Computed values

Task: estimate the hybrid DFT (HSE06) result for rhombohedral Mg2Ga (R32, rhombohedral).
Answer: calculated VBM–CBM gap 0.00 eV

Q: What does DFT (r2SCAN) give for Zr2MnRh (P4/mmm)?
A: The calculated VBM–CBM gap is 0.00 eV.